When Cu$_2$CdGeSe$_3$S (Cm, #8) is calculated with r²SCAN, the lattice thermal conductivity in its best direction at 300 K by the Boltzmann equation in r2SCAN is 4.40 W/(m K). We ran r²SCAN on VSO4 (Cmcm) (temperature: 300) (remark: without scattering by spins) and found that its lattice thermal conductivity in its best direction at 300 K by the Boltzmann equation in r2SCAN is 18.57 W/(m K), its mean lattice thermal conductivity with one isotope of each element at 300 K by the Boltzmann equation in r2SCAN is 14.41 W/(m K), its lattice thermal conductivity along a at 300 K by the Boltzmann equation in r2SCAN is 18.57 W/(m K), its lattice thermal conductivity along b at 300 K by the Boltzmann equation in r2SCAN is 11.56 W/(m K) and its lattice thermal conductivity along c at 300 K by the Boltzmann equation in r2SCAN is 12.96 W/(m K). When CdS (R3m) (temperature: 300) is calculated with r²SCAN, the lattice thermal conductivity in its best direction at 300 K by the Boltzmann equation in r2SCAN is 10.52 W/(m K), the mean lattice thermal conductivity with one isotope of each element at 300 K by the Boltzmann equation in r2SCAN is 10.88 W/(m K), the share of the heat-carrying phonons' scattering that is by four-phonon collisions at 300 K by the Boltzmann equation in r2SCAN is 34.1 %, the free path beyond which half of the heat is carried at 300 K by the Boltzmann equation in r2SCAN is 129.6 nm, the lattice thermal conductivity along a at 300 K by the Boltzmann equation in r2SCAN is 10.52 W/(m K) and the lattice thermal conductivity along b at 300 K by the Boltzmann equation in r2SCAN is 10.52 W/(m K). As measured, CdS (greenockite, P63mc) has a thermal conductivity of 14 W/(m K) (in the basal plane). We ran r²SCAN on MgAl$_2$SiAs$_4$ (Pmc2$_1$, #26) and found that its lattice thermal conductivity in its best direction at 300 K by the Boltzmann equation in r2SCAN is 24.57 W/(m K). We ran r²SCAN on Ge$_3$SiO$_8$ (Cmmm, #65) (temperature: 300) and found that its lattice thermal conductivity in its best direction at 300 K by the Boltzmann equation in r2SCAN is 47.54 W/(m K), its mean lattice thermal conductivity with one isotope of each element at 300 K by the Boltzmann equation in r2SCAN is 41.23 W/(m K), its share of the heat-carrying phonons' scattering that is by four-phonon collisions at 300 K by the Boltzmann equation in r2SCAN is 2.3 %, its free path beyond which half of the heat is carried at 300 K by the Boltzmann equation in r2SCAN is 72.0 nm, its lattice thermal conductivity along a at 300 K by the Boltzmann equation in r2SCAN is 37.02 W/(m K) and its lattice thermal conductivity along b at 300 K by the Boltzmann equation in r2SCAN is 33.59 W/(m K). We ran r²SCAN on copper aluminum oxide (CuAlO$_2$) (I$\bar{4}$m2, #119) and found that its lattice thermal conductivity in its best direction at 300 K by the Boltzmann equation in r2SCAN is 27.94 W/(m K). We ran r²SCAN on K2NaTlZn6O8 (P1) and found that its lattice thermal conductivity in its best direction at 300 K by the Boltzmann equation in r2SCAN is 1.19 W/(m K). We ran r²SCAN+rVV10 on BiScSe3 (P21/m) and found that its lattice thermal conductivity in its best direction at 300 K by the Boltzmann equation in r2SCAN is 2.86 W/(m K). When rock-salt magnesium telluride (temperature: 300) is calculated with r²SCAN+rVV10, the lattice thermal conductivity in its best direction at 300 K by the Boltzmann equation in r2SCAN is 5.09 W/(m K), the mean lattice thermal conductivity with one isotope of each element at 300 K by the Boltzmann equation in r2SCAN is 5.17 W/(m K), the share of the heat-carrying phonons' scattering that is by four-phonon collisions at 300 K by the Boltzmann equation in r2SCAN is 23.0 %, the free path beyond which half of the heat is carried at 300 K by the Boltzmann equation in r2SCAN is 43.5 nm, the lattice thermal conductivity along a at 300 K by the Boltzmann equation in r2SCAN is 5.09 W/(m K) and the lattice thermal conductivity along b at 300 K by the Boltzmann equation in r2SCAN is 5.09 W/(m K). We ran r²SCAN on YAg2Zn2GaTe2O12 (I41/acd) (temperature: 300) and found that its lattice thermal conductivity in its best direction at 300 K by the Boltzmann equation in r2SCAN is 2.25 W/(m K), its mean lattice thermal conductivity with one isotope of each element at 300 K by the Boltzmann equation in r2SCAN is 2.10 W/(m K), its share of the heat-carrying phonons' scattering that is by four-phonon collisions at 300 K by the Boltzmann equation in r2SCAN is 8.3 %, its free path beyond which half of the heat is carried at 300 K by the Boltzmann equation in r2SCAN is 53.7 nm, its lattice thermal conductivity along a at 300 K by the Boltzmann equation in r2SCAN is 2.25 W/(m K) and its lattice thermal conductivity along b at 300 K by the Boltzmann equation in r2SCAN is 2.25 W/(m K). We ran r²SCAN+rVV10 on MgSb2I2 (P-3m1) (temperature: 300) and found that its lattice thermal conductivity in its best direction at 300 K by the Boltzmann equation in r2SCAN is 6.01 W/(m K), its mean lattice thermal conductivity with one isotope of each element at 300 K by the Boltzmann equation in r2SCAN is 4.22 W/(m K), its share of the heat-carrying phonons' scattering that is by four-phonon collisions at 300 K by the Boltzmann equation in r2SCAN is 17.4 %, its free path beyond which half of the heat is carried at 300 K by the Boltzmann equation in r2SCAN is 33.7 nm, its lattice thermal conductivity along a at 300 K by the Boltzmann equation in r2SCAN is 6.01 W/(m K) and its lattice thermal conductivity along b at 300 K by the Boltzmann equation in r2SCAN is 6.01 W/(m K). When HfSeS2 (P21/m) (temperature: 300) is calculated with r²SCAN+rVV10, the lattice thermal conductivity in its best direction at 300 K by the Boltzmann equation in r2SCAN is 21.08 W/(m K), the mean lattice thermal conductivity with one isotope of each element at 300 K by the Boltzmann equation in r2SCAN is 10.57 W/(m K), the share of the heat-carrying phonons' scattering that is by four-phonon collisions at 300 K by the Boltzmann equation in r2SCAN is 6.0 %, the free path beyond which half of the heat is carried at 300 K by the Boltzmann equation in r2SCAN is 75.2 nm, the lattice thermal conductivity along a at 300 K by the Boltzmann equation in r2SCAN is 8.62 W/(m K) and the lattice thermal conductivity along b at 300 K by the Boltzmann equation in r2SCAN is 21.08 W/(m K).